First-principles data

Formula  System  Method  Remark  Result
a-InGaZnO₄ (low density, 5.24 g/cc)  Zn atom (bonded to 4 O; 3.71 Å from the defect) at an O vacancy (charge 0; the missing O was bonded to 2 Ga and 1 Zn; nearest metals Ga at 1.5 Å, Ga at 1.6 Å, Zn at 1.9 Å, Zn at 3.1 Å and Ga at 3.7 Å)  r²SCAN  such values missed their lab check; a learned potential made the glass  quadrupole coupling C_Q of ⁶⁷Zn 26.4 MHz; field-gradient asymmetry η 0.88
amorphous In-Ga-Zn oxide (In:Ga:Zn = 1:3:2)  Zn atom (bonded to 4 O at 1.96 to 2.03 Å), defect-free, quenched sample 4  r2SCAN with semicore states  such values missed their lab check; a learned potential made the glass  quadrupole coupling C_Q of ⁶⁷Zn 18.6 MHz